DFT results

Mg2Co (I4/mcm) by r²SCAN => mean Bader basin volume (Mg) 8.4 Å³, mean Bader basin volume (Co) 34.8 Å³
C8H24Cl2S2Sb2Sn (P21/c) by r2SCAN+rVV10 => field gradient Vzz (Sn) -50.1 ×10²¹ V/m², field gradient's asymmetry (Sn) 0.15, field gradient Vzz (Sb) 13.2 ×10²¹ V/m², field gradient's asymmetry (Sb) 0.22, quadrupole coupling size (Sb) 173 MHz, highest NQR line (Sb) 51.4 MHz